Simulation summary

GFN1-xTB (tight binding) predicts that SnSi5C3Ge3 (P3m1) has a bulk modulus of 102 GPa.
PW91 predicts that GaAlN2 (P3m1) (-1.5% biaxial strain in the (0001) plane) has a volume per atom of 11.1 Å³/atom.